DFT results

[BEEF-vdW] Hf3Zn3N [No. 227], hafnium-site strontium, sublattice concentration 1/12 (remark: doubtful: the average over energy may be far from the value at the Fermi level itself, and can even change the other way): density of states within about 0.4 eV of the Fermi level = 0.571 states/eV per atom
[r2SCAN] ordered TiTa0.5Nb0.5C2 [No. 47], neutral niobium vacancy, 32-site supercell, all Δμ = 0 relative to the elemental phases: formation energy = 6.5 eV
[optB88-vdW] La2CoZnBi [No. 123], zinc-site magnesium, sublattice concentration 1/6: density of states within about 0.4 eV of the Fermi level = 0.440 states/eV per atom
[r2SCAN+SOC] Ti6PtTe2 [No. 189], (10-10) surface plane, film thickness 6.2 Å (remark: doubtful: it includes the strain energy of another functional's geometry): surface energy = 1.3 J/m²
[r2SCAN+D3(BJ)+SOC] Ti5Se4 [I4/m], Hf substituting for Ti (7-fold site), 1 in 15 (remark: doubtful: it includes the strain energy of another functional's geometry): substitution energy = 0.3 eV
[HSE06] Ca3Cu3Zn8 [No. 12], zinc-site nickel (5-fold site), sublattice concentration 1/16: substitution energy = 0.3 eV
[WC] RuB [No. 109]: density of states within about 0.2 eV of the Fermi level = 0.658 states/eV per atom, mean Fermi velocity = 3.063 10⁵ m/s
[HSE06] Au3AgIn5 [No. 119]: density of states within about 0.2 eV of the Fermi level = 0.295 states/eV per atom
[r2SCAN] CaYAuAg [No. 216], (110) surface plane, film thickness 10.1 Å: computed band gap = 0.0 eV
[HSE06] Ti4Au4AlIn3 [Imm2]: computed band gap = 0.0 eV
[HSE06] CsPtF6 [No. 166], (11-20) surface plane, film thickness 8.0 Å: density of states within about 0.2 eV of the Fermi level = 0.573 states/eV per atom
[PET-OMat-S (machine-learned potential)] TiNb3C2N2 [No. 139]: bulk modulus = 286 GPa